Computed values

ωB97M-V/SMD//B3LYP-D4 run on aqueous cleavage of the Si-O bond of Si(OCH3)2(CH2OC(O)(CH2CH2CH3))-OCH3 by acid hydrolysis with H3O⁺, 3 additional explicit water molecules, 1 M etchant, associative mechanism (remark: this method missed its lab check; the change with temperature is unreliable; probably too high, as the hydronium must stay beside the bond) finished: Gibbs free energy of activation ΔG‡ at 80 °C for the greatest climb from the reactants or any previously reached minimum = 79.1 kJ mol⁻¹, lg(k/s⁻¹) per bond from Eyring theory at 80 °C and c(etchant) = 1 mol/L = 1.2, Gibbs free energy of activation ΔG‡ at 160 °C for the greatest climb from the reactants or any previously reached minimum = 96.9 kJ mol⁻¹, lg(k/s⁻¹) per bond from Eyring theory at 160 °C and c(etchant) = 1 mol/L = 1.3
ωB97M-V/SMD//B3LYP-D4 run on aqueous-phase scission of the Si–Si bond in SiH3-SiH3 (a molecular model of silicon) by HF, 3 additional explicit water molecules, 1 M etchant, associative mechanism (remark: this method missed its lab check; the change with temperature is unreliable) finished: Gibbs free energy of activation ΔG‡ at 80 °C for the greatest climb from the reactants or any previously reached minimum = 116.7 kJ mol⁻¹, lg(k/s⁻¹) per bond from Eyring theory at 80 °C and c(etchant) = 1 mol/L = -4.4
ωB97M-V/SMD//B3LYP-D4 run on aqueous-phase peracetic acid oxidation of the Si-Ge bond in a Si(GeH3)2(OH)-GeH3 cluster representing SiGe, 3 extra explicit H2O, [etchant] = 1 M, multistep oxidation pathway (remark: this method missed its lab check; the change with temperature is unreliable; ωB97M-V's barriers for Ge and SiGe are far above those from measured etch rates) finished: Gibbs free energy of activation ΔG‡ at 80 °C for the greatest climb from the reactants or any previously reached minimum = 99.5 kJ mol⁻¹, lg(k/s⁻¹) per bond from Eyring theory at 80 °C and c(etchant) = 1 mol/L = -1.9
ωB97M-V/SMD//B3LYP-D4 run on aqueous cleavage of the Si-N bond of Si(OPO(OH)2)(OH)2-NHSiH3 (a cluster model of nitride in phosphoric acid) by acid hydrolysis with H3O⁺, 3 additional explicit water molecules, 1 M etchant, associative mechanism (remark: this method missed its lab check; the change with temperature is unreliable; ωB97M-V's Si-N barriers are far below those from measured etch rates) finished: Gibbs free energy of activation ΔG‡ at 80 °C for the greatest climb from the reactants or any previously reached minimum = 35.0 kJ mol⁻¹, lg(k/s⁻¹) per bond from Eyring theory at 80 °C and c(etchant) = 1 mol/L = 7.7, Gibbs free energy of activation ΔG‡ at 160 °C for the greatest climb from the reactants or any previously reached minimum = 52.6 kJ mol⁻¹, lg(k/s⁻¹) per bond from Eyring theory at 160 °C and c(etchant) = 1 mol/L = 6.6
ωB97M-V/SMD//B3LYP-D4 run on the aqueous cleavage of the Si-O bond of Si(OSiH3)3-OH (a cluster model of SiO2) by HO2⁻ (keeping its O-O bond), 3 further explicit waters, etchant at 1 mol/L, associative path (remark: this method missed its lab check; the change with temperature is unreliable) finished: Gibbs free energy of activation ΔG‡ at 80 °C for the greatest climb from the reactants or any previously reached minimum = 75.9 kJ mol⁻¹, lg(k/s⁻¹) per bond from Eyring theory at 80 °C and c(etchant) = 1 mol/L = 1.6
ωB97M-V/SMD//B3LYP-D4 run on Si–N bond cleavage in Si(NH2)3-N(CH3)2 (a cluster model of SiCN) by HF2⁻ in aqueous solution, 3 additional explicit water molecules, 1 M etchant, associative mechanism (remark: this method missed its lab check; the change with temperature is unreliable; ωB97M-V's Si-N barriers are far below those from measured etch rates) finished: Gibbs free energy of activation ΔG‡ at 80 °C for the greatest climb from the reactants or any previously reached minimum = 32.0 kJ mol⁻¹, lg(k/s⁻¹) per bond from Eyring theory at 80 °C and c(etchant) = 1 mol/L = 8.1
ωB97M-V/SMD//B3LYP-D4 run on aqueous-phase attack of the H2PO4⁻ ion that cleaves the Si–N bond of Si(NHSiH3)2(OH)-NHSiH3 (a cluster representing silicon nitride), 3 additional explicit water molecules, 1 M etchant, associative mechanism (remark: this method missed its lab check; the change with temperature is unreliable; ωB97M-V's Si-N barriers are far below those from measured etch rates) finished: Gibbs free energy of activation ΔG‡ at 80 °C for the greatest climb from the reactants or any previously reached minimum = 64.9 kJ mol⁻¹, lg(k/s⁻¹) per bond from Eyring theory at 80 °C and c(etchant) = 1 mol/L = 3.3, Gibbs free energy of activation ΔG‡ at 160 °C for the greatest climb from the reactants or any previously reached minimum = 81.7 kJ mol⁻¹, lg(k/s⁻¹) per bond from Eyring theory at 160 °C and c(etchant) = 1 mol/L = 3.1
ωB97M-V/SMD//B3LYP-D4 run on the aqueous cleavage of the Sb-O bond of Sb(OH)2-OSb(OH)2 (a cluster model of the native oxide of a III-V compound of Sb) by HF with H3O⁺, 3 further explicit waters, etchant at 1 mol/L, its parts already together, associative path (remark: this method missed its lab check; the change with temperature is unreliable; rough, as its top isn't a saddle) finished: Gibbs free energy of activation ΔG‡ at 80 °C for the greatest climb from the reactants or any previously reached minimum = 28.5 kJ mol⁻¹, common logarithm of the transition-state theory (TST) rate per bond per second with 1 molar pre-associated etchant at 80 °C = 8.6
ωB97M-V/SMD//B3LYP-D4 run on the aqueous cleavage of the Hf-O bond of HfF3-OSi(OH)3 (a cluster model of a silicate of Hf) by HCl, 3 further explicit waters, etchant at 1 mol/L, its parts already together, a path on which the metal first binds the new group (remark: this method missed its lab check; the change with temperature is unreliable; the metal has fewer neighbors than in many solids, so may react far more easily than its film; the metal may hold too few waters; ωB97M-V's barriers on metals are below measured ones; forms with a further bridge, which can be much lower, were left out) finished: Gibbs free energy of activation ΔG‡ at 80 °C for the greatest climb from the reactants or any previously reached minimum = 24.6 kJ mol⁻¹, common logarithm of the transition-state theory (TST) rate per bond per second with 1 molar pre-associated etchant at 80 °C = 9.2
ωB97M-V/SMD//B3LYP-D4 run on aqueous cleavage of the Ti-N bond of Ti(NH2)3-NHTi(NH2)3 (a cluster model of a nitrogen-rich nitride of Ti) by F⁻, extra explicit waters: 3, etchant: 1 M, path: new group binds to the metal first (remark: this method missed its lab check; the change with temperature is unreliable; rough, as its top isn't a saddle; the metal has fewer neighbors than in many solids, so may react far more easily than its film; the metal may hold too few waters; ωB97M-V's barriers on metals are below measured ones; forms with a further bridge, which can be much lower, were left out) finished: Gibbs free energy of activation ΔG‡ at 80 °C for the greatest climb from the reactants or any previously reached minimum = 38.5 kJ mol⁻¹, lg(k/s⁻¹) per bond from Eyring theory at 80 °C and c(etchant) = 1 mol/L = 7.2
ωB97M-V/SMD//B3LYP-D4 run on aqueous cleavage of the Si-Si bond of Si(AsH2)(SiH3)(OH)-SiH3 (a cluster model of silicon with arsenic) by HF, 3 additional explicit water molecules, 1 M etchant, associative mechanism (remark: this method missed its lab check; the change with temperature is unreliable) finished: Gibbs free energy of activation ΔG‡ at 80 °C for the greatest climb from the reactants or any previously reached minimum = 104.6 kJ mol⁻¹, lg(k/s⁻¹) per bond from Eyring theory at 80 °C and c(etchant) = 1 mol/L = -2.6
ωB97M-V/SMD//B3LYP-D4 run on Si–Si bond oxidation by H2O2 in the presence of HF in water (Si(SiH3)F2-SiH3 cluster model of Si), +3 explicit H2O, [preassociated etchant] = 1 M, stepwise oxidation (remark: this method missed its lab check; the change with temperature is unreliable) finished: Gibbs free energy of activation ΔG‡ at 80 °C for the greatest climb from the reactants or any previously reached minimum = 79.7 kJ mol⁻¹, common logarithm of the transition-state theory (TST) rate per bond per second with 1 molar pre-associated etchant at 80 °C = 1.1
ωB97M-V/SMD//B3LYP-D4 run on aqueous Si-O bond rupture in the Si(NH2)(OH)2-OSiH3 cluster model of Si oxynitride with F⁻ as the etching species, 3 additional explicit water molecules, 1 M etchant, associative mechanism (remark: this method missed its lab check; the change with temperature is unreliable) finished: Gibbs free energy of activation ΔG‡ at 80 °C for the greatest climb from the reactants or any previously reached minimum = 73.3 kJ mol⁻¹, lg(k/s⁻¹) per bond from Eyring theory at 80 °C and c(etchant) = 1 mol/L = 2.0
ωB97M-V/SMD//B3LYP-D4 run on aqueous Si-N bond scission in Si(NHSiH3)2(NH2)-NHSiH3 (a cluster representing silicon nitride) by HF in the presence of H3O⁺, with 3 extra water molecules treated explicitly, 1 mol L⁻¹ preassembled etchant, via an associative pathway (remark: this method missed its lab check; the change with temperature is unreliable; probably overstates the barrier, as another protonated group would leave first; ωB97M-V's Si-N barriers are far below those from measured etch rates) finished: Gibbs free energy of activation ΔG‡ at 80 °C for the greatest climb from the reactants or any previously reached minimum = 30.6 kJ mol⁻¹, common logarithm of the transition-state theory (TST) rate per bond per second with 1 molar pre-associated etchant at 80 °C = 8.3
ωB97M-V/SMD//B3LYP-D4 run on aqueous cleavage of the Si-Si bond of Si(AsH2)(SiH3)(OH)-SiH3 (a cluster model of silicon with arsenic) by F⁻, 3 additional explicit water molecules, 1 M etchant, associative mechanism (remark: this method missed its lab check; the change with temperature is unreliable) finished: Gibbs free energy of activation ΔG‡ at 80 °C for the greatest climb from the reactants or any previously reached minimum = 77.0 kJ mol⁻¹, lg(k/s⁻¹) per bond from Eyring theory at 80 °C and c(etchant) = 1 mol/L = 1.5
ωB97M-V/SMD//B3LYP-D4 run on aqueous Si-N bond scission in Si(NH2)3-NH2 (a cluster representing silicon nitride) by HF in the presence of H3O⁺, with 3 extra water molecules treated explicitly, 1 mol L⁻¹ preassembled etchant, via an associative pathway (remark: this method missed its lab check; the change with temperature is unreliable; ωB97M-V's Si-N barriers are far below those from measured etch rates) finished: Gibbs free energy of activation ΔG‡ at 80 °C for the greatest climb from the reactants or any previously reached minimum = 28.2 kJ mol⁻¹, common logarithm of the transition-state theory (TST) rate per bond per second with 1 molar pre-associated etchant at 80 °C = 8.7
ωB97M-V/SMD//B3LYP-D4 run on reaction of Si(OH)3-OH with the NH2O⁻ ion in water that breaks the Si-O bond, 3 additional explicit water molecules, 1 M etchant, associative mechanism (remark: this method missed its lab check; the change with temperature is unreliable) finished: Gibbs free energy of activation ΔG‡ at 80 °C for the greatest climb from the reactants or any previously reached minimum = 71.5 kJ mol⁻¹, lg(k/s⁻¹) per bond from Eyring theory at 80 °C and c(etchant) = 1 mol/L = 2.3
ωB97M-V/SMD//B3LYP-D4 run on Si–Si bond cleavage by water in the Si cluster model Si(OH)3-SiH2OH in the aqueous phase, +3 explicit H2O, pure H2O, associative (remark: this method missed its lab check; the change with temperature is unreliable) finished: Gibbs free energy of activation ΔG‡ at 80 °C for the greatest climb from the reactants or any previously reached minimum = 117.3 kJ mol⁻¹, log10(k_Eyring/s⁻¹) per bond at 80 °C in pure water = -4.5, Gibbs free energy of activation ΔG‡ at 160 °C for the greatest climb from the reactants or any previously reached minimum = 133.2 kJ mol⁻¹, log10(k_Eyring/s⁻¹) per bond at 160 °C in pure water = -3.1
ωB97M-V/SMD//B3LYP-D4 run on aqueous cleavage of the Si-O bond of Si(OH)2F-OSiH3 (a cluster model of SiO2) by water (helped by NH4⁺), 3 additional explicit water molecules, 1 M etchant, associative mechanism (remark: this method missed its lab check; the change with temperature is unreliable) finished: Gibbs free energy of activation ΔG‡ at 80 °C for the greatest climb from the reactants or any previously reached minimum = 69.6 kJ mol⁻¹, lg(k/s⁻¹) per bond from Eyring theory at 80 °C and c(etchant) = 1 mol/L = 2.6
ωB97M-V/SMD//B3LYP-D4 run on aqueous cleavage of the Si-H bond of SiH-H on an edge of a ten-atom cage cut from silicon and capped with H, as on a (100) face (a cluster model of silicon) by HF2⁻, 3 additional explicit water molecules, 1 M etchant, associative mechanism (remark: this method missed its lab check; the change with temperature is unreliable; a structure keeps a stray imaginary mode; the vibrations don't confirm a saddle; B3LYP-D4 and ωB97M-V disagree, so the saddle may be misplaced) finished: Gibbs free energy of activation ΔG‡ at 80 °C for the greatest climb from the reactants or any previously reached minimum = 104.5 kJ mol⁻¹, lg(k/s⁻¹) per bond from Eyring theory at 80 °C and c(etchant) = 1 mol/L = -2.6
ωB97M-V/SMD//B3LYP-D4 run on rupture of the Si–N linkage of Si(NH2)2F–NHSiH3 (a molecular model of silicon nitride) on reaction with the F⁻ ion in water, 4 additional explicit water molecules, 1 M etchant, associative mechanism (remark: this method missed its lab check; the change with temperature is unreliable; probably overstates the barrier, as another protonated group would leave first; ωB97M-V's Si-N barriers are far below those from measured etch rates) finished: Gibbs free energy of activation ΔG‡ at 80 °C for the greatest climb from the reactants or any previously reached minimum = 79.4 kJ mol⁻¹, lg(k/s⁻¹) per bond from Eyring theory at 80 °C and c(etchant) = 1 mol/L = 1.1
ωB97M-V/SMD//B3LYP-D4 run on NH3-assisted Ta-O hydrolysis step in aqueous etching of Ta2O5 (modeled by the TaO(OH)2-OTaO(OH)2 cluster), hydrolytic pathway, 1 M etchant, 3 added explicit waters (remark: this method missed its lab check; the change with temperature is unreliable; rough, as its top isn't a saddle; the metal has fewer neighbors than in many solids, so may react far more easily than its film; the metal may hold too few waters; ωB97M-V's barriers on metals are below measured ones; forms with a further bridge, which can be much lower, were left out) finished: Gibbs free energy of activation ΔG‡ at 80 °C for the greatest climb from the reactants or any previously reached minimum = 65.7 kJ mol⁻¹, lg(k/s⁻¹) per bond from Eyring theory at 80 °C and c(etchant) = 1 mol/L = 3.2
ωB97M-V/SMD//B3LYP-D4 run on aqueous cleavage of the Si-O bond of Si(OH)3-OCH3 (a cluster model of deposited SiO2) by HF2⁻, 3 additional explicit water molecules, 1 M etchant, associative mechanism (remark: this method missed its lab check; the change with temperature is unreliable) finished: Gibbs free energy of activation ΔG‡ at 80 °C for the greatest climb from the reactants or any previously reached minimum = 67.1 kJ mol⁻¹, lg(k/s⁻¹) per bond from Eyring theory at 80 °C and c(etchant) = 1 mol/L = 2.9
ωB97M-V/SMD//B3LYP-D4 run on Si-N bond breaking in silicon nitride (modeled by the cluster Si(NHSiH3)2(OH)-NHSiH3) by an aqueous etchant of HF plus HCl, with 3 extra water molecules treated explicitly, 1 mol L⁻¹ preassembled etchant, via an associative pathway (remark: this method missed its lab check; the change with temperature is unreliable; ωB97M-V's Si-N barriers are far below those from measured etch rates) finished: Gibbs free energy of activation ΔG‡ at 80 °C for the greatest climb from the reactants or any previously reached minimum = 36.1 kJ mol⁻¹, common logarithm of the transition-state theory (TST) rate per bond per second with 1 molar pre-associated etchant at 80 °C = 7.5
ωB97M-V/SMD//B3LYP-D4 run on aqueous acid attack by H3O⁺ on cluster-modeled GaAs (Ga(OH)2(H2O)-AsH2) with hydrolytic Ga-As bond rupture, hydrolytic pathway, 1 M etchant, 6 added explicit waters (remark: this method missed its lab check; the change with temperature is unreliable; the metal has fewer neighbors than in many solids, so may react far more easily than its film; the metal may hold too few waters; ωB97M-V's barriers on metals are below measured ones) finished: Gibbs free energy of activation ΔG‡ at 80 °C for the greatest climb from the reactants or any previously reached minimum = 82.2 kJ mol⁻¹, lg(k/s⁻¹) per bond from Eyring theory at 80 °C and c(etchant) = 1 mol/L = 0.7, Gibbs free energy of activation ΔG‡ at 160 °C for the greatest climb from the reactants or any previously reached minimum = 84.9 kJ mol⁻¹, lg(k/s⁻¹) per bond from Eyring theory at 160 °C and c(etchant) = 1 mol/L = 2.7
ωB97M-V/SMD//B3LYP-D4 run on Si-N bond breaking by H2O (aqueous, Si3N4 cluster model Si(OH)3-NH2), +4 explicit H2O, pure H2O, associative (remark: this method missed its lab check; the change with temperature is unreliable; ωB97M-V's Si-N barriers are far below those from measured etch rates) finished: Gibbs free energy of activation ΔG‡ at 80 °C for the greatest climb from the reactants or any previously reached minimum = 67.4 kJ mol⁻¹, log10(k_Eyring/s⁻¹) per bond at 80 °C in pure water = 2.9, Gibbs free energy of activation ΔG‡ at 160 °C for the greatest climb from the reactants or any previously reached minimum = 84.7 kJ mol⁻¹, log10(k_Eyring/s⁻¹) per bond at 160 °C in pure water = 2.7
ωB97M-V/SMD//B3LYP-D4 run on the aqueous oxidation of the Ge-Si bond of Ge(OH)2F-SiH3 (a cluster model of SiGe) by H2O2, 3 further explicit waters, etchant at 1 mol/L, multistep oxidation (remark: this method missed its lab check; the change with temperature is unreliable; ωB97M-V's barriers for Ge and SiGe are far above those from measured etch rates) finished: Gibbs free energy of activation ΔG‡ at 80 °C for the greatest climb from the reactants or any previously reached minimum = 95.7 kJ mol⁻¹, lg(k/s⁻¹) per bond from Eyring theory at 80 °C and c(etchant) = 1 mol/L = -1.3
ωB97M-V/SMD//B3LYP-D4 run on aqueous oxidation of the Si-H bond of Si(SiH3)3-H (a cluster model of silicon) by H2O2 with H3O⁺, 3 more explicit waters, c(etchant) = 1 mol/L, etchant preassembled, oxidation in one step (remark: this method missed its lab check; the change with temperature is unreliable; probably too high, as this functional overestimates saddles with a long O-O bond) finished: Gibbs free energy of activation ΔG‡ at 80 °C for the greatest climb from the reactants or any previously reached minimum = 150.7 kJ mol⁻¹, common logarithm of the transition-state theory (TST) rate per bond per second with 1 molar pre-associated etchant at 80 °C = -9.4
ωB97M-V/SMD//B3LYP-D4 run on aqueous-phase attack of the OH⁻ ion that cleaves the Si–N bond of Si(NHSiH3)(NH2)2-NHSiH3 (a cluster representing silicon nitride), 3 additional explicit water molecules, 1 M etchant, associative mechanism (remark: this method missed its lab check; the change with temperature is unreliable; ωB97M-V's Si-N barriers are far below those from measured etch rates) finished: Gibbs free energy of activation ΔG‡ at 80 °C for the greatest climb from the reactants or any previously reached minimum = 71.0 kJ mol⁻¹, lg(k/s⁻¹) per bond from Eyring theory at 80 °C and c(etchant) = 1 mol/L = 2.4
ωB97M-V/SMD//B3LYP-D4 run on rupture of the Si–N linkage of Si(NHSiH3)2(NH2)–NHSiH3 (a molecular model of silicon nitride) on reaction with the F⁻ ion in water, 3 additional explicit water molecules, 1 M etchant, associative mechanism (remark: this method missed its lab check; the change with temperature is unreliable; ωB97M-V's Si-N barriers are far below those from measured etch rates) finished: Gibbs free energy of activation ΔG‡ at 80 °C for the greatest climb from the reactants or any previously reached minimum = 89.7 kJ mol⁻¹, lg(k/s⁻¹) per bond from Eyring theory at 80 °C and c(etchant) = 1 mol/L = -0.4
ωB97M-V/SMD//B3LYP-D4 run on ethylenediamine-assisted hydrolysis of the Si–N bond in the silicon nitride cluster model Si(NH2)2(OH)-NHSiH3 in aqueous solution, 3 additional explicit water molecules, 1 M etchant, associative mechanism (remark: this method missed its lab check; the change with temperature is unreliable; ωB97M-V's Si-N barriers are far below those from measured etch rates) finished: Gibbs free energy of activation ΔG‡ at 80 °C for the greatest climb from the reactants or any previously reached minimum = 78.2 kJ mol⁻¹, lg(k/s⁻¹) per bond from Eyring theory at 80 °C and c(etchant) = 1 mol/L = 1.3
ωB97M-V/SMD//B3LYP-D4 run on aqueous-phase reaction of NH3 with SiH2(SiH3)-SiH3 (Si cluster model) that breaks the Si-Si bond, direct reaction in 1 M etchant without forming an adduct, 3 extra explicit solvent waters (remark: this method missed its lab check; the change with temperature is unreliable) finished: Gibbs free energy of activation ΔG‡ at 80 °C for the greatest climb from the reactants or any previously reached minimum = 160.5 kJ mol⁻¹, lg(k/s⁻¹) per bond from Eyring theory at 80 °C and c(etchant) = 1 mol/L = -10.9